Computed values

crystal  space group  system  functional  result
Ga4Al4Sb5As3  P3m1, No. 156  -2.25% biaxial strain in the (11-20) plane  r2SCAN  out-of-plane strain ε⊥ for the (11-20) orientation 1.526 %
thortveitite-type Zn2V2O7  -  +3.6% shear strain between [010] and [100]  DD-RSH-CAM  calculated band gap Eg 5.4 eV
GeSe2  Pbcn, No. 60  -  r2SCAN  V/N 25 Å3/atom
BaSrAl4S8  C222, No. 21  +2% biaxial strain in the (100) plane, other dimensions held  SG4  energy difference ΔE with respect to the unstrained lattice 4.125 meV/atom; half-trace of the in-plane stress tensor (compression negative) 1.400 GPa